Compound & Case & Theory & Remark & per-cell infrared absorption intensity for light polarized normal to the surface [km/mol] \\
\hline
α-quartz SiO2(10-10) with 7.6 vicinal silanols per nm² & band of the umbrella of CH3 bonded to Si (3 modes per cell) at the reacting site after the step O-H* + SiMe3(NMe2) → O-SiMe3* + HNMe2, 1.3 nm² cell & r2SCAN+rVV10 & not checked against measurements; the product may have lower forms & 18 \\